## elementary step CH$_{3}$OH* → CH$_{2}$OH* + H* on CO-covered Ir(211) with 9.1 preadsorbed CO per nm², slab area 1.09 × 10⁻¹⁴ cm² per cell
RPBE//rev-vdW-DF2 results
remark: the layer rearranges into a higher form than its reference, and a lower one may exist
E$_{a}$ of the reverse step, with the products adsorbed apart as the reference: 0.55 eV

## the reaction SiH3Cl* → SiH2Cl* + H* on Ni/Si-terminated NiSi(111) precovered with 1.9 dmap per nm², 1.54 nm² cell, dmap: 1-dimethylamino-2-propoxide
r2SCAN+rVV10//rev-vdW-DF2 results
remark: the same calculation in rev-vdW-DF2 missed its lab check on clean surfaces' barriers; the layer rearranges into a lower form than its reference; the layer has a lower arrangement that the search missed
E$_{a}$ of the reverse step, with the products adsorbed apart as the reference: 1.10 eV